1. Bi2ZnO4 in #12, conduction electrons: HSE06 + spin-orbit coupling peak τ-scaled power factor σS²/τ at 300 K 7.0 ×10¹⁰ W/(m K² s), peak τ-scaled power factor σS²/τ at 600 K 16 ×10¹⁰ W/(m K² s), peak τ-scaled power factor σS²/τ at 900 K 26 ×10¹⁰ W/(m K² s)
2. KAlAs2O7 in #2, mobile holes (h⁺): HSE06 + spin-orbit coupling (remark: The holes are so heavy that they may hop rather than move in bands, which the calculation assumes) peak τ-scaled power factor σS²/τ at 300 K 7.8 ×10¹⁰ W/(m K² s), peak τ-scaled power factor σS²/τ at 600 K 9.3 ×10¹⁰ W/(m K² s), peak τ-scaled power factor σS²/τ at 900 K 9.6 ×10¹⁰ W/(m K² s)
3. hexagonal Ge2Sb2Te5 in P-3m1, electrons: r2SCAN + spin-orbit coupling (remark: The undoped crystal's own electrons and holes change the coefficient by 10 μV/K or more up to 10¹⁹ per cm³ at 300 K, up to 10²⁰ at 600 K and up to 10²¹ at 900 K, and the second set's often at heavier doping and lower temperature too. Those values, of which some even have their sign reversed, hang on the gap, and on giving electrons and holes the same relaxation time. r2SCAN usually makes a gap too narrow. HSE06 gives these bands a gap of 0.09 eV) Seebeck coefficient at 300 K and a carrier concentration of 1e+18 cm⁻³ 50 μV/K, Seebeck coefficient at 300 K and a carrier concentration of 1e+19 cm⁻³ -80 μV/K, Seebeck coefficient at 300 K and a carrier concentration of 1e+20 cm⁻³ -165 μV/K, Seebeck coefficient at 300 K and a carrier concentration of 1e+21 cm⁻³ -40 μV/K
4. NiGa2CrO6 in #15, at 300 K: r2SCAN+U frequency ω at which the normalized cumulative κL reaches 50% 70 1/cm, frequency ω at which the normalized cumulative κL reaches 90% 176 1/cm
5. CrVO3 in #161: r2SCAN+U magnetic moment 0.00 μB/atom
6. SrZnAsF in P4/nmm, holes: HSE06 + spin-orbit coupling Seebeck coefficient at 900 K and a carrier concentration of 1e+18 cm⁻³ 694 μV/K, Seebeck coefficient at 900 K and a carrier concentration of 1e+19 cm⁻³ 497 μV/K, Seebeck coefficient at 900 K and a carrier concentration of 1e+20 cm⁻³ 302 μV/K, Seebeck coefficient at 900 K and a carrier concentration of 1e+21 cm⁻³ 120 μV/K
7. Cu3Mo2O9 in #2: r2SCAN (remark: without LO-TO splitting) highest-frequency Γ mode without LO–TO splitting 956 1/cm
8. HfZrAl4 in #216: r2SCAN free-carrier plasma frequency 1.6 eV, r.m.s. band velocity at the Fermi level 0.32 ×10⁶ m/s, logarithmic average phonon frequency ω_log 21 meV, λ-weighted rms phonon frequency √⟨ω²⟩ 25 meV, λ⟨(ħω)²⟩ 44 meV², λ-weighted median phonon energy 20 meV
9. lutetium hafnate in #12: r2SCAN Lu phonon band center 137 1/cm, Hf phonon band center 177 1/cm, O phonon band center 426 1/cm
10. Na3Ca2WO6 in #12: r2SCAN+U rms displacement u_rms of Na along [100] at T = 298 K 0.121 Å, u_rms(Na) along b at 298 K 0.110 Å, Na c-axis RMS displacement at 298 K 0.105 Å, rms displacement u_rms of Ca along [100] at T = 298 K 0.065 Å, u_rms(Ca) along b at 298 K 0.069 Å, Ca c-axis RMS displacement at 298 K 0.084 Å
11. CuNiFe4O8 in #12: r2SCAN+U avg. on-site spring constant k of Cu 209 N/m, avg. on-site spring constant k of Ni 210 N/m, avg. on-site spring constant k of Fe 266 N/m, avg. on-site spring constant k of O 200 N/m
12. Mg2NiO3 in C2/m, at 600 K: r2SCAN+U 100 × F_cubic/F_harmonic at classical thermal displacements 20, percentage contribution of four-phonon processes to the scattering of heat-carrying phonons 12
13. AgSnO(AsO4) in #15, XPS O 1s signal, reference: IrO2, in space group 136: r2SCAN core-level binding energy referenced to the VBM 530.05 eV, XPS chemical shift 0.05 eV, initial-state contribution to the binding energy shift -1.71 eV, screening contribution to the core-level shift 1.76 eV
14. La2Cu2O5 in #84: r2SCAN formation energy -2.38 eV per atom
15. C2H3KS3 in P21/c, holes: r2SCAN + spin-orbit coupling (remark: The holes are so heavy that they may hop rather than move in bands, which the calculation assumes) peak τ-scaled power factor σS²/τ at 300 K 4.6 ×10¹⁰ W/(m K² s), peak τ-scaled power factor σS²/τ at 600 K 3.8 ×10¹⁰ W/(m K² s), peak τ-scaled power factor σS²/τ at 900 K 3.7 ×10¹⁰ W/(m K² s)
16. BiOS in #139, mobile holes (h⁺): HSE06 + spin-orbit coupling Seebeck coefficient at 900 K and a carrier concentration of 1e+18 cm⁻³ 375 μV/K, Seebeck coefficient at 900 K and a carrier concentration of 1e+19 cm⁻³ 563 μV/K, Seebeck coefficient at 900 K and a carrier concentration of 1e+20 cm⁻³ 372 μV/K, Seebeck coefficient at 900 K and a carrier concentration of 1e+21 cm⁻³ 176 μV/K